Calculated properties

r2SCAN+rVV10 gives a C atom (bonded to 3 H and N; one of 2 alike) of intact adsorbed HNMe2 on TiN(111), with a full layer of O in the places of the next N, and H on one O in three (coverage 1.08 per nm²) (remark: an idealized termination; at best metastable, as a reacted form is lower) a bond distance R(C–H) of 1.09 Å, a bond distance R(C–N) of 1.47 Å and a height h above the top non-H atom of the adsorbate-free slab of 2.8 Å.
PBEsol predicts that a two-dimensional NbOCl2 monolayer with the NbOI2-type lattice (biaxially strained by +4%, initialized in a polar state and then relaxed) (remark: not checked against measurements) has a 2D stress along the metal-oxygen chain axis (positive if tensile) of 3.17 N/m and a 2D stress along the halogen-bridged axis (positive if tensile) of 2.73 N/m.
r2SCAN predicts that an O atom (bonded to 3 In and 1 Zn; 3.62 Å from the defect) at an O vacancy holding two H (charge +2; as one H on metal and a hydroxyl; the missing O was bonded to 3 In and 1 Zn; nearest metals Zn at 1.9 Å, In at 2.1 Å, In at 2.2 Å, In at 2.4 Å and In at 3.6 Å) in amorphous phase of In-Ga-Zn-O with 4:1:1 cation stoichiometry (remark: such values missed their lab check; a learned potential made the glass) has a ¹⁷O quadrupolar coupling constant C_Q of -2.67 MHz and an EFG tensor asymmetry of 0.76.
ωB97M(2) with measured sublimation enthalpies and rev-vdW-DF2's formation energy of the solid gives the reaction 3 Mo(N(CH3)2)4(g) + SiH3CH3(g) → Mo3Si(s) + 12 CH3NCH2(g) + 7 H2(g) + CH4(g) (remark: the same calculation in ωB97M-V missed its lab check) an enthalpy of reaction at 298 K of 5.35 eV.
harmonic transition-state theory on optB88-vdW//rev-vdW-DF2 gives the reaction CN* → C* + N* on Si/Ti-terminated C54-TiSi2(131) (axes a < b < c) (remark: the same calculation in rev-vdW-DF2 missed its lab check on barriers) a log10 kf(200 °C) in s⁻¹ of -1.0, a log10 kf(300 °C) in s⁻¹ of 1.5 and a log10 kf(400 °C) in s⁻¹ of 3.3.
r2SCAN-D4//ωB97X-D3(BJ) predicts that dissociative electron attachment to gas-phase MoF3Cl2 yielding Cl⁻ and MoF3Cl (remark: not checked against measurements) has a thermochemical threshold at 0 K of -0.79 eV.
HSE06 gives an O vacancy with added NH near the interface of amorphous HfO2 on amorphous InGaZn4O7 (0.6 Å into the amorphous InGaZn4O7 from interface 1) (remark: one site in one model; the passivant doesn't stay bonded at the defect; this method missed its lab check) an Et − Ev (+3/0), a-InGaZn4O7 of 1.43 eV.
r2SCAN predicts that Ge:As (Fd-3m, [As] = 3.4×10²⁰ cm⁻³, 0.781% of Ge sites) (periodic array of neutral dopants, at the undoped r2SCAN lattice, conduction band edge taken at L) (remark: not checked against measurements) has a (EF − E_CBM)_SOC − (EF − E_CBM)_noSOC for the rigid-band pristine host with the same number of electrons of 0.000 eV.
transition-state theory on RPBE//r2SCAN+rVV10 gives the reaction Ga(CH3)3(g) + NH2* → NH(Ga(CH3)2)* + CH4(g) (exchange with a surface group; the two bonds swap partners) at a surface Ga atom on otherwise H-terminated GaN(0001) (H on 3 of every 4 surface atoms, including a neighbouring Ga, 1.05 nm² slab cell) (remark: not checked against measurements; other bonds change too; the surface rearranged as it relaxed) a log10 of the rate in s⁻¹ per unoccupied site for gas-phase reactant at 1 Torr crossing the barrier at 700 °C of -7.3, a log10 of the rate in s⁻¹ per unoccupied site for gas-phase reactant at 1 Torr crossing the barrier at 900 °C of -6.0 and a log10 of the rate in s⁻¹ per unoccupied site for gas-phase reactant at 1 Torr crossing the barrier at 1100 °C of -5.0.
RPBE//rev-vdW-DF2 predicts that the reaction Mo(NH2)(OH)* → Mo(NH)(OH)* + H* on Mo/N-terminated β-Mo2N(001) (remark: this method puts whole depositions too far uphill; the program warned about an electronic state) has a reaction energy E_rxn, non-interacting separate adsorbates of -0.08 eV.
one-shot HSE06 on r2SCAN+rVV10 orbitals and geometries predicts that a free-standing (111) film of 5 cation layers cut from polar orthorhombic (Pca21) ZrO2 (polar axis c, with 1 HF taken up on each face per 46 Å² cell) (remark: not checked against measurements; it may have no barrier to the lower form; sensitive to the arrangement of H; only metastable) has an ionisation energy minus that of the adsorbate-free film (taken from the bulk valence band edge, mean of both sides) of 0.38 eV.
r2SCAN gives a regular O atom near the interface of amorphous HfO2 on amorphous In2O3 (1.6 Å into the amorphous In2O3 from interface 2, total charge +1, reaction: O-H → H on another O, sought towards the channel's middle) (remark: one path at one site in one model; not checked against measurements) an ETS − EFS of 0.59 eV.
r2SCAN gives H(i) in hexagonal Ta2AlC (#194) (H2 partial pressure of 1 bar, provided no compound precipitates) (remark: not checked against measurements) a common logarithm of the equilibrium H-to-host atom ratio in solid solution at 100 °C of -8.5, a common logarithm of the equilibrium H-to-host atom ratio in solid solution at 400 °C of -6.3 and a common logarithm of the equilibrium H-to-host atom ratio in solid solution at 800 °C of -5.2.
HSE06 on r2SCAN+rVV10 geometries predicts that the non-polar Pbcn phase of Hf0.5Zr0.5O2 with 12.5% of the cations replaced by Sc and 12.5% by Ta (no applied stress, one SQS realization with cell contents Hf12Zr12Sc4Ta4O64) (remark: not checked against measurements) has a calculated energy gap (counting any defect levels) of 5.75 eV.
rev-vdW-DF2//r2SCAN+rVV10 predicts that C2H4 adsorbed on α-cristobalite SiO2(101) with 4.9 single silanols per nm² (coverage 0.61 per nm², intact) (remark: the same calculation in r2SCAN+rVV10 missed its lab check) has an adsorption energy (negative if bound) of -0.30 eV.
a collision-limit estimate on ωB97M(2)//PBE0-D3(BJ) predicts that the gas-phase reaction TeMe(NCO) → TeMe + NCO (remark: not checked against measurements; spin-orbit coupling is treated only roughly) has a log10 of the upper limit to the high-pressure-limit rate constant (s⁻¹) at 200 °C of -10.8, a log10 of the upper limit to the high-pressure-limit rate constant (s⁻¹) at 300 °C of -5.9 and a log10 of the upper limit to the high-pressure-limit rate constant (s⁻¹) at 400 °C of -2.4.
PBE0-D3(BJ)/SMD//B3LYP-D4 gives W–O bond cleavage in WO2(OH)-OWO2OH (WO3 cluster model) by two HF molecules in aqueous solution (via initial addition of the incoming ligand to the metal, 1 M etchant as a preformed complex, 3 added explicit waters) (remark: this method missed its lab check; no saddle was found, so a constrained structure stands in for it; includes the metal's uptake of water; the metal may hold too few waters; forms with a further bridge, which can be much lower, were left out) a ΔG(TS3, W–O cleavage) vs. separated reactants at 25 °C of 11.7 kJ mol⁻¹.
harmonic transition-state theory on r2SCAN+rVV10//rev-vdW-DF2 gives cyclo[CH(O)CH2CHCHCHCH]_ad + O_ad → cyclo[CCHCH2CH(O)CHCH]_ad + OH_ad on the (10-15) surface of Ru (remark: the same calculation in rev-vdW-DF2 missed its lab check on barriers) a log10 of the forward rate constant in site⁻¹ s⁻¹ at 200 °C and unit coverages of -0.7, a log10 of the forward rate constant in site⁻¹ s⁻¹ at 300 °C and unit coverages of 1.6, a log10 of the forward rate constant in site⁻¹ s⁻¹ at 400 °C and unit coverages of 3.3 and a log10 of the backward rate constant in site⁻¹ s⁻¹ at 300 °C and unit coverages of 4.7.
r2SCAN on r2SCAN+rVV10 geometries predicts that intact adsorbed EtOH on bare InP(110) (coverage 0.68 per nm²) has a ΔE_vac relative to the adsorbate-free surface of -0.49 eV.
r2SCAN+rVV10 predicts that a 3-atom Pd cluster on Si(111), with one CH3 on each top Si atom (lowest form found, unreacted with the surface) (remark: this method missed its lab check; rests on an intact structure that is metastable against reacting with the surface) has a mean adsorption energy per atom relative to free atoms (positive = exothermic) of 1.99 eV.
HSE06 on r2SCAN geometries predicts that a Zn atom (bonded to 5 O; to 4 O without the defect; 2.77 Å from the defect) at interstitial H (charge +1; as a hydroxyl; nearest metals Ga at 2.4 Å, In at 2.6 Å, Zn at 2.8 Å, Ga at 3.2 Å and Zn at 3.3 Å) in low-density non-crystalline InGaZnO4 (mass density 4.75 g/cm³) (remark: such values missed their lab check; a learned potential made the glass) has a ⁶⁷Zn quadrupolar coupling constant C_Q of 43.5 MHz.
ωB97M-V//r2SCAN+rVV10 gives ZrCl4 on the clean bixbyite In2O3(111) surface (coverage 0.56 per nm², reacted: split into ZrCl3 (on In and O) and Cl (on In), 1 Zr-Cl bond opened) (remark: not checked against measurements; other products may be lower) a reaction energy for chemisorption from the gas, with reaction at the surface (negative = exothermic) of -3.76 eV.
r2SCAN-D4//ωB97X-D3(BJ) gives the gas-phase ion-pair formation e⁻ + W(iPr)Cl5 → W(iPr)Cl4⁺ + Cl⁻ + e⁻ (remark: not checked against measurements; a ground state's spin is unsure) a thermochemical threshold at 0 K of 6.30 eV.
RPBE//rev-vdW-DF2 gives RhCl(PF3)2 adsorbed on Cl-precovered Rh(111) with 2.5 Cl atoms per nm² (lateral cell area: 1.57 nm²) (remark: the same calculation in rev-vdW-DF2 missed its lab check on clean surfaces; it may split as it lands) an adsorption energy E_ads (negative = bound) of -1.48 eV and an adsorption energy penalty vs. the clean surface (positive = weaker binding) of 0.00 eV.
ωB97X-D3(BJ) predicts that the gas-phase addition WOCl4 + NH3 → W(NH2)(OH)Cl4 has a change in entropy from reactants to products at 298 K and 1 bar of -145.0 J/(mol K) and a ZPE contribution to the enthalpy of reaction of 7.8 kJ mol⁻¹.
PBEsol predicts that Si substituting for Co at the coincidence interface of Si-terminated CoSi2(111) with β-Si3N4(0001) (one antisite atom per 0.49 nm², matched at 4:1 surface cells, rotated by 0°, Si3N4 strained by -1.2% and -1.2%) (remark: not checked against measurements; an idealized interface, with no sites tried inside the Si3N4) has a ΔE_seg for the lowest-energy segregation site, bulk CoSi2 substitutional reference (negative = attractive) of -0.88 eV.
r2SCAN gives an O atom (bonded to 4 In; 3.28 Å from the defect) at an O vacancy (charge 0; the missing O was bonded to 1 In and 2 Zn; nearest metals In at 1.7 Å, Zn at 1.7 Å, Zn at 2.6 Å, In at 3.5 Å and In at 3.6 Å) in amorphous In-Zn-O with In:Zn = 5:1 (remark: such values missed their lab check; a learned potential made the glass) a ¹⁷O quadrupolar coupling constant C_Q of -2.34 MHz and an EFG tensor asymmetry of 0.70.
ωB97M-V//ωB97X-D3(BJ) predicts that the gas-phase dissociative ionization e⁻ + ZnMe(NMe2) → ZnMe + NMe2⁺ + 2 e⁻ (remark: not checked against measurements; unsure, as CCSD(T) disagrees; a ground state's spin is unsure; the ion is taken intact, though it has a lower isomer) has a thermochemical threshold at 0 K of 11.77 eV.
HSE06 gives Rh(Hf) in monoclinic HfO2 (energetically preferred configuration in each charge state) (remark: the spin is unsure; the supercell may bias an open shell's anisotropy; not checked against measurements) a hydrostatic strain-induced shift in formation energy for charge state q = +1 at ΔV/V = -1.5%, with EF at the valence band maximum of -38 meV, a hydrostatic strain-induced shift in formation energy for charge state q = +1 at ΔV/V = +1.5%, with EF at the valence band maximum of 22 meV, a formation enthalpy change of the defect in charge state +1 with -2% equibiaxial strain in the (001) plane, Fermi energy at the valence-band edge of -387 meV, a formation enthalpy change of the defect in charge state +1 with +2% equibiaxial strain in the (001) plane, Fermi energy at the valence-band edge of 255 meV, a ΔE^f (q = +1, EF = Ev, σ ∥ [100], ε = -1%) of -40 meV and a ΔE^f (q = +1, EF = Ev, σ ∥ [100], ε = +1%) of 38 meV.
ωB97M-V//ωB97X-D3(BJ) gives the gas-phase dissociative electron attachment e⁻ + GeO(OH)2 → Ge(OH)2⁻ + O (remark: not checked against measurements) a thermochemical threshold at 0 K of 3.29 eV.
HSE06 on r2SCAN geometries predicts that an O vacancy (charge +1; the missing O was bonded to 1 Ga and 2 Zn; nearest metals Ga at 1.6 Å, Zn at 1.6 Å, Zn at 2.5 Å, Ga at 3.3 Å and Ga at 3.3 Å) in amorphous Ga-Zn-O with Ga:Zn = 1:1 (remark: not checked against measurements; a learned potential made the glass; this form is never the stable one in HSE06) has a standard deviation σ of the entire In, Ga and H hyperfine pattern in ESR of 53.9 mT, a square root of the second central moment of the full EPR spectrum due to In, Ga and H hyperfine interactions without the nucleus contributing most of 2.6 mT and a spin PR (fraction of the ~160-atom supercell) of 0.041.
ωB97M-V//ωB97X-D3(BJ) predicts that the gas-phase dissociative ionization e⁻ + Nb(vinyl)Cl4 → Nb(vinyl)Cl3 + Cl⁺ + 2 e⁻ (remark: not checked against measurements) has a thermochemical threshold at 0 K of 15.98 eV.